Computed values

| crystal | space group | functional | remark | result |
|---|---|---|---|---|
| RbCsS2 | No. 44 | r²SCAN+D3(BJ) | - | harmonic average of the effective mass of holes over crystal directions 2.337 m_0 |
| LuLi2GaS4 | I-4 | DFT (r2SCAN) | - | harmonic average of the effective mass of holes over crystal directions 2.834 m_0 |
| ZnCd6Se7 | No. 160 | BEEF-vdW | - | harmonic average of the effective mass of holes over crystal directions 0.192 m_0 |
| Ag2Sr2AsPO8 | No. 38 | DFT (PBEsol) | - | harmonic average of the effective mass of holes over crystal directions 1.851 m_0; shear modulus (VRH average) 23.81 GPa; VRH-averaged elastic modulus E 65.59 GPa; maximum phonon frequency at Γ (simulation cell) 984.1 1/cm; mixing energy relative to SrAgAsO4 and SrAgPO4 in the Cmcm structure 3.371 meV per atom; Poisson's ratio (Hill) 0.377 |
| Sn3ScC3N | No. 6 | LAK | - | harmonic average of the effective mass of holes over crystal directions 0.372 m_0 |
| SnRu3Ti2 | No. 164 | DFT (r2SCAN) | - | harmonic average of the effective mass of holes over crystal directions 0.295 m_0 |
| Sc2ZnGeN4 | No. 6 | DFT (PBEsol) | doubtful | harmonic average of the effective mass of holes over crystal directions 2.434 m_0 |
| SnCdSSe | No. 187 | mBEEF | doubtful: the gap is so narrow that the bands may be inverted | harmonic average of the effective mass of holes over crystal directions 0.318 m_0 |